Computed values

According to PBE0-D3(BJ)//ωB97X-D3(BJ), electron-impact cracking of PF2Cl gas to PF2⁺ + Cl + 2e⁻ (remark: not checked against measurements) has a thermochemical threshold energy at 0 K of 12.67 eV.

At the rev-vdW-DF2 level, the bond scission of adsorbed CH3CH(CH3)NC(CH2)NCH(CH3)CH3 that gives CH3CH(CH3)NCCH2* and CH3CH(CH3)N* on the Si-terminated (111) surface of CoSi2 shows a C-N distance in the transition state (breaking bond) of 2.10 Å, a magnitude of the transition state's imaginary frequency (rigid slab) of 276 cm-1, a net Bader charge on the adsorbate in the transition state of -2.13 e and a zero-point correction to the forward barrier of -0.11 eV.

At the r2SCAN+rVV10 level, a short-circuited metal-ferroelectric-metal capacitor of P4mm BaTiO3(001) with SrO-terminated SrRuO3(001) as the metal (17 cation planes thick, ending in TiO2, cubic perovskite SrRuO3 strained to fit the film, abrupt single-domain model, with Hf in place of all the outermost cations at its top interface, polarized toward the top interface, planes counted from the interface that the polarization points away from) (remark: not checked against measurements) shows a density of states at the Fermi level in cation plane 13 of 6.4e-05 per eV per cation, a density of states at the Fermi level in cation plane 14 of 9.4e-06 per eV per cation, a density of states at the Fermi level in cation plane 15 of 0.0010 per eV per cation, a density of states at the Fermi level in cation plane 16 of 0.00064 per eV per cation and a density of states at the Fermi level in cation plane 17 of 0.016 per eV per cation.

At the ωB97M-V//ωB97X-D3(BJ) level, gas-phase H2 activation by RuCl4 through oxidative addition to yield RuH2Cl4 (remark: this method missed its lab check on activation energies; a ground state's spin is unsure; spin-contaminated; part of the path wasn't followed, so the barrier may be higher; a far lower saddle may exist) shows a transition-state enthalpy at 298 K (relative to the separated reactants, singlet path) of 114.6 kJ/mol.